DFT results

When Os on Al's site in wurtzite AlN (P63mc) (charge 0, spin 1/2, about Cs symmetry, nucleus: Al with 4 N at 1.88 to 1.91 Å, 3.25 Å from the atom with the most spin) is calculated with DD-PBE0 on HSE06 geometries, the ²⁷Al quadrupolar coupling constant is 3.26 MHz and the Voronoi atomic spin population ρ is 0.004 electrons.
We ran HSE06 on interstitial Mo in α-Al2O3 (R-3c) (charge +1, spin 1/2, about Ci symmetry, nucleus: Al with 6 O at 1.84 to 1.97 Å, 3.69 Å from the atom with the most spin, mean of 2 alike) and found that its ²⁷Al quadrupolar coupling constant is -2.94 MHz, its quadrupole asymmetry parameter is 0.87, its Voronoi atomic spin population ρ is 0.002 electrons, its s-projected spin magnetization within the atom's PAW sphere is 0.001 electrons and its N<sub>p</sub>↑ − N<sub>p</sub>↓ in the atom's PAW sphere is 0.001 electrons.